Simulation summary

DFT-HSE06 predicts that Cs1 F6 Ir1 (R-3) has a computed electronic band gap of 2.02 eV.
DFT-HSE06 gives MnI2·2H2O (C2/m) a computed electronic band gap of 4.26 eV.
DFT-HSE06 gives Ba3 Hf2 O9 U1 (P-3m1) a computed electronic band gap of 2.15 eV.
DFT-r2SCAN predicts that F6 In1 Rb2 Tl1 (R-3) has a computed electronic band gap of 4.71 eV.
DFT-r2SCAN predicts that SrAuZn2Al (I4mm) has a computed electronic band gap of 0.00 eV.
DFT-r2SCAN gives B2 Fe1 Mo1 (Amm2) a computed electronic band gap of 0.00 eV.
DFT-HSE06 predicts that Te3 Th1 (P2_1/m) has a computed electronic band gap of 1.00 eV.
DFT-r2SCAN predicts that In2 Sr3 Zn2 (C2/m) has a computed electronic band gap of 0.00 eV.
DFT-r2SCAN gives Fe2 Sc7 Se2 (Imm2) a computed electronic band gap of 0.00 eV.
DFT-HSE06 predicts that Al1 H6 Li1 Rb2 (P-3m1) has a computed electronic band gap of 3.55 eV.
r²SCAN+U predicts that F2 O1 V1 (P3_1) has a computed electronic band gap of 1.77 eV.
GW (G₀W₀@r²SCAN) predicts that Pb7 Sn1 Te8 (Fm-3m) has a computed electronic band gap of 0.83 eV.